monoclinic HfO2 (P21/c), C on O's site next to interstitial Li, charge -1, on the O site with 4 Hf at 2.14 to 2.25 Å, atom: Hf with 6 O at 2.11 to 2.31 Å, 1 C at 2.13 Å and 1 Li at 2.40 Å, 2.1 Å from the defect by r2SCAN => QTAIM atomic charge of Hf in the ground state 2.46 e, Hf Bader charge variation ΔQ with respect to the perfect lattice -0.19 e
hydroxylated (-111) face of monoclinic-phase ZrO2 bearing 4.5 bridging OH groups per square nanometer, Hf atom (bonded to 4 F, and to 2 O of the surface) of intact adsorbed HfF4, coverage 0.75 per nm² by r²SCAN on r²SCAN+rVV10 geometries (remark: a bond of the surface opens) => atoms-in-molecules (AIM) charge on Hf in the ground state 2.74 e, q_Bader(Hf) with the core hole (hole charge included) 2.96 e, Bader electron gain ΔN of the adsorbate in response to core ionization (overestimates the transferred charge) 0.38
sapphire (Al2O3), Hf(Al)-V(O) associate, charge +1, atom: Hf with 5 O at 1.99 to 2.27 Å, part of the defect by r2SCAN (remark: the vacancy's electrons may be shared out unevenly) => QTAIM atomic charge of Hf in the ground state 1.50 e